Compound  System  Method  Remark  Result
amorphous InGaZnO₄  O atom (neighbours Zn at 1.92 Å (which has 4 O), In at 2.08 Å (5 O), In at 2.08 Å (5 O); 3.91 Å from the defect) at an O vacancy (charge 0; the missing O was bonded to 2 In and 2 Zn; nearest metals In at 1.4 Å, Zn at 1.8 Å, In at 2.4 Å, Zn at 2.8 Å and In at 3.8 Å), broadening of 1 eV, energy axis shifted so the ZnO peak matches experiment  LAK with a full core hole on r2SCAN geometries  not checked against measurements; a learned potential made the glass  peak cross-section of the O K-edge absorption (1st of 3 peaks) 0.91 Mb; peak cross-section of the O K-edge absorption (2nd of 3 peaks) 0.80 Mb; peak cross-section of the O K-edge absorption (3rd of 3 peaks) 0.62 Mb
Ge(100)-2×1:H, with a single H on every dimer atom  (dimethylamino)trimethylsilane adsorbed, surface cell area 1.28 nm²  transition-state theory on rev-vdW-DF2//r2SCAN+rVV10  not checked against measurements  log10 of the rate constant of molecular desorption in s⁻¹ (150 °C) 12.8
gaseous HfF4(NH3)  name: amminetetrafluorohafnium  PBE0-D3(BJ)//ωB97X-D3(BJ)  not checked against measurements; the ion is at best metastable; a dipole-bound anion wouldn't show in this basis  adiabatic electron affinity (the anion is in loosely held pieces) -0.33 eV
indium zinc oxide (amorphous, 1 In per 1 Zn)  O atom (bonded to 2 In and 2 Zn at 2.00 to 2.33 Å), pristine, quenched model 1  r2SCAN  such values missed their lab check; a learned potential made the glass  quadrupole coupling C_Q of ¹⁷O 1.83 MHz; field-gradient asymmetry η 0.83